DFT results

Calculations on a (1 1 0) slab of AgY3Zn2 in P4/mmm, #123 (10.0 Å film) with r2SCAN yield a calculated bandgap of 0.0 eV.
Calculations on CaScCu2Ge2 in P-3m1 with SevenNet-0 (machine-learned potential) yield a B_0 of 75 GPa.
With r2SCAN+SOC, we obtain for a (0 1 0) slab of Ga4ScZr in Imm2, #44 (13.1 Å film) (remark: doubtful: it includes the strain energy of another functional's geometry) a surface formation energy of 1.6 J m-2.
Calculations on CrRh8 in I4/mmm, #139 with mBEEF (remark: doubtful: it includes the strain energy of another functional's geometry) yield a formation enthalpy of 0.0 eV/atom.
With HSE06+D3(BJ), we obtain for Se2Ta in Cm, #8 a DOS within ~0.4 eV of E_F of 0.536 states/eV per atom.
With rVV10, we obtain for an atomically thin sheet of Pt3Se7TeTi in Cm, #8 (2 layers) a DOS within ~0.2 eV of E_F of 0.150 states/eV per atom.
With r2SCAN+SOC, we obtain for Sn substituting for Al in AuAl in P-6m2 (1 in 12) a DOS within ~0.4 eV of E_F of 0.264 states/eV per atom.
With HSE06, we obtain for Ru substituting for In (site 2 of 3) in In2AlP3 in C2 (1 in 16) a calculated E_LUMO − E_HOMO of 0.681 eV, a net spin magnetization integrated over the cell of 1 μ_B and a highest spin moment of any atom of 0.559 μ_B.